Simulation summary

When substitutional gold complexed with a chromium interstitial (Au(Si)–Cr(i)) in silicon (charge -1, spin 2, about Cs symmetry, nucleus: Si with 4 Si at 2.36 Å, 6.08 Å from the atom with the most spin, mean of 2 alike) is calculated with PBEsol on HSE06 geometries (remark: not a gapped ground state in this method; sensitive to the k-mesh), the N↑ − N↓ in the atom's Voronoi cell is -0.011 electrons. When Al(CH3)3 adsorbed on Al-terminated Al3Ta(110) precovered with 8.6 Cl per nm² (1.4 nm² cell) is calculated with r2SCAN+rVV10//rev-vdW-DF2 (remark: the same calculation in rev-vdW-DF2 missed its lab check on clean surfaces; the surface itself rearranges; the layer rearranges into a lower form than its reference; the layer has a lower arrangement that the search missed; may include a further rebuilding of the surface), the energy of adsorption (negative = exothermic) is -0.57 eV. We ran LC-ωPBE-D3(BJ)/SMD//B3LYP-D4 on the aqueous cleavage of the Si-N bond of Si(NH2)2-NH in the ring Si(NH2)2NH(SiH2NH)3 (a cluster model of silicon nitride) by H3PO4 (3 further explicit waters, etchant at 1 mol/L, associative path) (remark: this method missed its lab check; ωB97M-V's Si-N barriers are far below those from measured etch rates) and found that its overall free-energy barrier ΔG‡ (25 °C, largest climb from the reactants or any earlier minimum) is 32.6 kJ/mol and its log₁₀(k_TST/s⁻¹) per bond (25 °C, [etchant] = 1 M) is 7.1. When t-phase Hf0.5Zr0.5O2 (P42/nmc) with 3.12% Sr (cation-site basis) and 1.56% compensating O vacancies (O-site basis) (clamped to the polar phase's (001) plane at -3% biaxial strain, in its own lowest orientation, one quasi-random Zr16Hf15SrO63 cell) is calculated with LDA (remark: the same calculation in r2SCAN+rVV10 missed its lab check), the ΔE relative to the polar Pca2_1 film is -2.4 meV per formula unit. When the reaction Y* + 3 Hdmae(g) → Y vacancy holding 3 H + Y(dmae)3(g) (dmae = 2-dimethylaminoethoxide) at a top Y atom (originally bonded to 5 O) on pristine bixbyite Y2O3(111) surface (1.94 nm² cell) is calculated with ωB97M-V//r2SCAN+rVV10 (remark: r2SCAN+rVV10 missed its lab check on which materials etch), the energy of the overall reaction per atom removed is -0.28 eV. When the reaction Si-O + HCl → Si-Cl + H-O of one molecule with one Si-O bond in Si40O70 model of amorphous SiOₓ with x = 1.75 (at one 1.62 Å bond picked as typical, with the attacked Si bonded to 4 O, and the leaving O to 2 Si at an angle of 127° to the bond) is calculated with r2SCAN+rVV10 (remark: barely checked against measurements; the glass is a bond-switching model; probably about 0.2 eV too low, to judge by coupled cluster on molecules), the barrier height ΔE‡ relative to the infinitely separated molecule and glass is 1.61 eV and the energy barrier relative to the most stable pre-reaction complex at the bond is 1.84 eV. When a Si dangling bond (backed by two Si and one O) near the interface of SiO2 on Si(001) under 1.5% biaxial compression (0.7 Å into the Si from interface 2, total charge 0, reaction: Si• + H2 → Si-H + H) is calculated with r2SCAN + transition-state theory with a kT/h prefactor (remark: one path at one site in one model; the released atom ends up bonded, not free; the same calculation in HSE06 missed its lab check), the log10 of the ZPE-corrected forward rate constant in s⁻¹ at 125 °C is 9.8, the log10 of the ZPE-corrected forward rate constant in s⁻¹ at 400 °C is 11.3, the log10 of the backward rate constant in s⁻¹, including ZPE correction, at 125 °C is 9.5 and the log10 of the backward rate constant in s⁻¹, including ZPE correction, at 400 °C is 11.1. We ran LAK on r2SCAN geometries on a Zn atom (bonded to 4 O; 3.77 Å from the defect) at interstitial H (charge +1; as a hydroxyl; nearest metals Ga at 2.3 Å, Zn at 2.4 Å, Zn at 2.5 Å, Zn at 2.5 Å and Ga at 2.9 Å) in amorphous InGaZnO4 with a low mass density of 5.53 g cm⁻³ (remark: such values missed their lab check; a learned potential made the glass; the sign means little, as η is near 1) and found that its ⁶⁷Zn quadrupole coupling C_Q (eQV_zz/h) is -28.8 MHz. We ran LAK on r2SCAN geometries on P42/mnm SnO2 containing 5.7×10²⁰ I atoms/cm³ in place of 1.04% of the O atoms (periodic array of neutral dopants, at the undoped r2SCAN lattice, site symmetry m, no spin-orbit coupling) (remark: the same calculation in HSE06 missed its lab check; another form is close in energy, and other methods may prefer it) and found that its Burstein–Moss shift of the undoped host at the same electron concentration in the rigid-band approximation is 0.990 eV, its rigid-band conductivity effective mass of the pure host at the same free-electron density is 0.350 m0 and its unscreened plasma energy of the undoped host in the rigid-band approximation at the same electron concentration is 1.50 eV. We ran r2SCAN+rVV10 on a single Cu atom adsorbed on Ti(0001) at a biaxial strain of −3% (remark: not checked against measurements; the clean slab's structure differs between functionals) and found that its hopping diffusion barrier E_hop along the lowest-barrier direction is 0.002 eV. We ran r²SCAN on Al on La's site next to Y on La's site in hexagonal La2O3 (P-3m1) (charge 0, C1 but nearly Cs symmetry) and found that its average distance between the defect Al atom and 4 neighboring O atoms is 1.798 Å and its total spin magnetic moment is 0 Bohr magnetons. When dissociation of adsorbed SiH3N(CH3)2 into SiH2N(CH3)2* and H* on Si-terminated CoSi2(111) bearing 3.6 N(CH3)2 per nm² (1.12 nm² cell) is calculated with RPBE//rev-vdW-DF2 (remark: it binds differently on the clean surface; the clean surface's value is doubtful), the ΔΔE_TS (covered − clean, each vs. gas phase) is 0.99 eV.